First-principles data

## chalcopyrite zinc silicon arsenide (I-42d, tetragonal)
r2SCAN meta-GGA results
calculated direct band gap: 1.43 eV
measured: smallest direct gap 2.13 eV (chalcopyrite, 300 K, A transition, pseudodirect material)